Q: What does a mean-field microkinetic model on rev-vdW-DF2 (worse than guessing on published processes) give for thermally activated atomic layer deposition of CoSi2 on (110)-oriented, Co/Si-terminated CoSi2 via alternating pulses of Co(acac)2 (first) and SiH3N(CH3)2 (second) (doses: 10 Pa for 2 s then 100 Pa for 10 s, with 5 s purges, acac: acetylacetonate) (remark: this model missed its lab check; the model has no sink for the precursor's carbon, so any that stays limits growth; saturation is unsure, as dense layers rebuild the surface; no growth of CoSi2, with solid C favoured; that may be false, as this functional puts deposition too far uphill)?
A: The net Co growth per cycle (400 °C) is 0.00 atoms/nm² and the net Si growth per cycle (400 °C) is 0.00 atoms/nm².